## Pt8Pb in I4/mmm
SG4 results
volume: 16 Å³/atom

## C28H26Ge2 in P-1
HSE06+D3 results
remark: doubtful: two programs disagree under rVV10
mean electron effective mass: 3.59 m_e

## orthorhombic distrontium germanide
r²SCAN results
mean electron effective mass: 0.26 m_e

## MgLaLuO4 in Aem2, at 4 GPa
r²SCAN results
remark: doubtful
hole mass (harmonic mean over directions): 1.825 m_e